Calculated properties

r²SCAN shifted to the HSE06 gap predicts that Na5AlO4 in Pmmn has a direct absorption onset at α = 1 μm⁻¹ of 4.54 eV, a calculated E_onset − Eg of 0.47 eV, a direct absorption onset at α = 10 μm⁻¹ of 4.91 eV, a 589 nm absorption coefficient due to k-conserving transitions of 0.00 per μm and a maximum theoretical PV efficiency for a 0.5-micrometer-thick absorber (direct absorption only) of 0.0 %. r²SCAN+rVV10 shifted to the HSE06 gap gives LiMgPSe4 in I-4 a direct absorption onset at α = 1 μm⁻¹ of 3.21 eV, a calculated E_onset − Eg of 0.54 eV, a direct absorption onset at α = 10 μm⁻¹ of 3.92 eV, a 589 nm absorption coefficient due to k-conserving transitions of 0.00 per μm and a maximum theoretical PV efficiency for a 0.5-micrometer-thick absorber (direct absorption only) of 2.5 %.